w-AlN, Be–B complex (BeAl–BAl), charge -1, C1 symmetry, atom: the defect's Be, with 4 N as neighbours; r2SCAN; Einstein frequency along the stiffest axis (all other atoms fixed): 571 1/cm; second-highest vibrational wavenumber from the single-atom partial Hessian (all other atoms frozen): 543 1/cm; ν̃_E (softest axis, all other atoms fixed): 442 1/cm
anatase TiO2 with 2 Sc for Ti and 1 O vacancy in 8 formula units, lowest arrangement found, stress-free, space group P1, the ideal anatase cell's axes a ≤ b; r2SCAN+rVV10 (remark: not checked against measurements; the anatase cell is probably only metastable; the anatase cell is partly reconstructed); lattice parameter a: 3.406 angstrom; lattice constant b: 3.649 angstrom; unit cell parameter c: 10.757 angstrom; unit-cell volume per formula unit (V/Z): 32.18 Å³; max(abs(α − 90°), abs(β − 90°), abs(γ − 90°)): 14.7 °
wurtzite AlN with Mg on 4.17% of the cation sites and Si on 4.17% of the cation sites, stress-free, one quasi-random Al44Mg2Si2N48 cell, uniform polarization reversal through the layered hexagonal structure; LDA (remark: the same calculation in r2SCAN+rVV10 missed its lab check; real films switch at far lower fields); intrinsic coercive field from max. dE/dP along the path, forward switching: 28.8 MV/cm; E_c (intrinsic, max. path slope, backward): 28.9 MV/cm
Si(100) 2×1 with both atoms of every dimer bearing one F, etch step (*Ge)(*Si)SiF2 → the surface without it + SiF2(g) (SiF2 leaving; once the site has reacted with 1 F2; Ge in place of one of the site's Si neighbours), 1.18 nm^2 surface supercell; rev-vdW-DF2//r2SCAN+rVV10 (remark: r2SCAN+rVV10 missed its lab check on barriers; no saddle was found); kinetic barrier: 2.43 eV; overall energy barrier, desorption included (largest energy rise from any state to any later state): 2.43 eV
H2Se adsorbed on Si0.5Ge0.5(100)-(2×1), with one H on each dimer atom, coverage 0.82 per nm², intact; rev-vdW-DF2//r2SCAN+rVV10 (remark: not checked against measurements; one random arrangement of the alloy); E_ads (negative for stable adsorption): -0.21 eV
gas-phase dissociative electron attachment e⁻ + nBuSH → CH3CH2CH2CHSH + H⁻, parent molecule: 1-butanethiol; r2SCAN-D4//ωB97X-D3(BJ) (remark: not checked against measurements); thermodynamic threshold energy at 0 K: 3.04 eV
CH3-functionalized a-SiO2 with 4.1 Si-CH3 sites per nm², O atom (in a molecule with no bond to the surface; bonded to C and Si; one of 3 alike) of intact adsorbed Si(nPr)(OMe)3, surface coverage 0.69 nm⁻²; r2SCAN on r2SCAN+rVV10 geometries (remark: one small patch, and a learned potential made the glass); ground-state q_Bader(O): -1.38 e; QTAIM charge of O in the presence of the core hole, including the hole's charge: -0.77 e; ΔN_Bader of the adsorbate (core-hole state minus ground state, overestimates charge transfer): 0.04; spread of initial-state O 1s binding-energy shifts over like sites (maximum minus minimum): 0.12 eV
(100) surface of HfF4, reaction Hf* + 4 F* + 4 SiCl4(g) → Hf vacancy + HfCl4(g) + 4 SiFCl3(g) at a top Hf atom (originally bonded to 6 F), 1.52 nm^2 surface supercell; rev-vdW-DF2//r2SCAN+rVV10 (remark: r2SCAN+rVV10 missed its lab check on which materials etch); overall reaction energy per removed atom: 1.61 eV
amorphous In-Ga-Zn oxide (In:Ga:Zn = 3:1:2), O atom (bonded to 2 In and 2 Zn at 1.98 to 2.34 Å), defect-free, quenched sample 4; r2SCAN (remark: such values missed their lab check; a learned potential made the glass); ¹⁷O NMR quadrupolar coupling parameter C_Q: -3.23 MHz; electric field gradient asymmetry parameter: 0.51
one adsorbed W atom on the bare (110) surface of InP; r2SCAN+rVV10; d_min(adatom–P) at the saddle point of the lowest-energy hopping path: 2.40 angstrom; height h at the TS of the most favorable hop, above the top atom of the clean surface: -0.21 angstrom; net Bader charge at the saddle point of the lowest-energy hopping path: 0.52 e; adatom local spin magnetic moment, magnitude, by Hirshfeld analysis at the saddle of the minimum-barrier hop: 2.98 μ_B
reaction HCl + In(OH)2(NHIn(OH)2(H2O))(H2O) → In(OH)2(NH2)(H2O) + InCl(OH)2(H2O) in water, 1 M undissociated species in pure water, implicit solvent only; ωB97M-V/C-PCM//B3LYP-D4 (remark: checked against only a few measurements); ΔG_rxn at 25 °C: -88.5 kJ mol⁻¹
O_i in a-InGaZnO4 (quench rate 3 K/ps), at a site where it rests at charge 0 as a peroxide ion, with O bonded to Ga at 2.06 Å, In at 2.37 Å, In at 2.44 Å, and O bonded to Ga at 1.86 Å, In at 2.44 Å, Fermi level at the conduction band minimum, against ½O2; r2SCAN (remark: a learned potential made the glass; not checked against measurements, and a related check on crystals missed; a single hole may be bound too weakly; one site in one model); defect formation energy E^f[X^q] for q = -1: 0.26 eV
aqueous [WO2(C2O4)(OH)(H2O)]⁻, octahedral, singlet, ligand bound by 2 carboxyl O; ligand, in any protonation state: oxalate; B3LYP-D4/C-PCM with 12 explicit outer waters (remark: a structure keeps a stray imaginary mode); mean length of the W–O bonds to the ligand's carboxyl donors: 2.103 angstrom; average W–O distance to the oxo ligands: 1.755 angstrom; mean bond length ⟨W–OH⟩: 1.885 angstrom; W–water bond distance (avg.): 2.288 angstrom; count of donated hydrogen bonds to outer-sphere water: 3; number of H-bonds accepted from outer-shell waters: 7
ZrN [Fm-3m], substrate-free layer, 1.37 nm thick, parallel to the (100) plane, 6 monolayers, 300 K, transport along [011]; r2SCAN (remark: not checked against measurements); ballistic conductance per unit width G/W: 16.2 G₀/nm; specific ballistic conductance G_b/A: 0.912 ×10¹⁵ S/m²; area-normalized ballistic conductance relative to bulk: 0.808; ratio of electrical conductivity to that of the bulk for a common constant relaxation time: 0.753
breaking of the Si-O bond in a cluster model of SiO2, Si(OSiH3)2F-OSiH3, by H3PO4 with H3O⁺ participation in the aqueous phase, 3 additional explicit water molecules, 1 M preassociated etchant, associative pathway; PBE0-D3(BJ)/SMD//B3LYP-D4 (remark: this method missed its lab check; the change with temperature is unreliable); decadic logarithm of the Eyring–Polanyi rate per bond in s⁻¹ at 80 °C with the pre-formed etchant complex at 1 mol dm⁻³: 2.0; decadic logarithm of the Eyring–Polanyi rate per bond in s⁻¹ at 160 °C with the pre-formed etchant complex at 1 mol dm⁻³: 2.0
single antimony atom substituted into the tungsten lattice 3.1 Å beneath the (100) face; rev-vdW-DF2 (remark: this method missed its lab check on pure metals); substitution energy E_sub with SbH3 gas minus 3/2 H2 as the Sb reservoir and solid W as the W reservoir: 0.57 eV; energy of the impurity at this site relative to the same kind of site 4.6 Å deep (negative means more stable here): -0.50 eV
SnS monolayer (SnS structure type), zigzag strain: +4%, armchair axis: fixed, ions relaxed, initial structure: polar; HSE06 on r2SCAN+rVV10 geometries (remark: not checked against measurements); in-plane P_2D: 324 pC/m; effective charge per metal atom averaged over the polar displacement: 4.0 e
a-HfO2 between two Ti3AlC(001) contacts, Al atom (bonded to 8 Ti at 2.85 to 3.13 Å and 1 Hf at 3.30 Å; 1.7 Å from the defect's centre; in the electrode's outer plane) at an O vacancy (1.8 Å into the amorphous HfO2 from the electrode's outer plane) in a stack; r2SCAN ΔSCF (remark: atoms' shifts narrowly missed their lab check; one small model of the interface; the stack's own moments are left out; the frozen core made Al's shifts 12% off in test molecules); Al 2p BE shift vs. the same atom without the defect: -0.42 eV
TiF adsorbed on Al-terminated Al3Ti(110); r2SCAN+rVV10//rev-vdW-DF2 (remark: the same calculation in rev-vdW-DF2 missed its lab check); formation energy relative to Ti(s), HF(g) and H2(g): -1.92 eV
(111) surface of germanium with every outermost atom terminated by a single hydrogen atom, etch step (*Ge)3GeH + HF(g) + H2O(g) → (*Ge)3GeF + H2(g) + H2O(g) (HF replacing H, with H2O as the proton's relay), supercell cross-section 1.25 nm²; HSE06-D3(BJ)//r2SCAN+rVV10 with a ωB97M-V cluster correction (remark: not checked against measurements); co-adsorption energy of the two reactant molecules (negative if bound): -0.61 eV; reaction energy from separated reactants to separated products: -0.31 eV; final-state energy relative to the separated reactants (products still adsorbed): -0.66 eV; ΔE_des for removal of both gas-phase products: 0.35 eV
HfO2 in the polar orthorhombic Pca2_1 structure with Ca replacing 3.12% of the cations and O vacancies on 1.56% (compensating) and 1.56% (uncompensated) of the O sites, cell relaxed to zero stress, single Hf31CaO62 SQS, all units switched together through Pbcm, oxygen penetrating the cation planes; LDA (remark: not checked against measurements); energy barrier to polarisation reversal, ΔE_b: 156.6 meV per formula unit; energy of the switched state referenced to the as-built state, dopants staying on the same sites: 8.8 meV per formula unit; P_s along c (ΔP/2): 66.0 μC cm⁻²
Ru(0001) (clean surface), reaction HfCp(NMe2)3 → C11H22HfN3* + H* (by C-H scission; HfCp(NMe2)3 = (cyclopentadienyl)tris(dimethylamido)hafnium) at a full inhibitor layer of iodoethane (bound by EtI → C2H4* + I* + ½ H2; 2.5 per nm²), less one molecule per cell,, 1.57 nm² periodic slab, gas held at 10 Pa; transition-state theory on optB88-vdW//r2SCAN+rVV10 (remark: not checked against measurements; assumes that the H is carried off; with estimated vibrations); log10 of the site-normalised net rate (s⁻¹) at 150 °C, parallel reactions not considered: 2.6; log10 of the site-normalised net rate (s⁻¹) at 250 °C, parallel reactions not considered: 3.0; log10 of the site-normalised net rate (s⁻¹) at 350 °C, parallel reactions not considered: 1.5
bixbyite In2O3 [Ia-3], F on O's site next to Mg on In's site, charge +1, spin 1/2, on the In site with 6 O at a mean 2.18 Å, about C1 symmetry, nucleus: In with 6 O at 2.12 to 2.29 Å, 2.29 Å from the atom with the most spin; PBEsol on HSE06 geometries (remark: the isotropic part lacks core polarization); Fermi contact hyperfine parameter a of ¹¹⁵In: -61.0 MHz; anisotropic ¹¹⁵In hyperfine interaction constant b (A∥ = a + 2b): -2.12 MHz
wurtzite ZnO with Ca on 25% of the cation sites, stress-free, one quasi-random Zn36Ca12O48 cell, single domain; LDA (remark: the same calculation in r2SCAN+rVV10 missed its lab check); piezoelectric coefficient d33: 35.3 pm/V; piezoelectric coefficient d31: -14.8 pm/V; piezoelectric coefficient d15: -13.0 pm/V; film piezoelectric modulus d33,f under substrate clamping, along c: 12.85 pm/V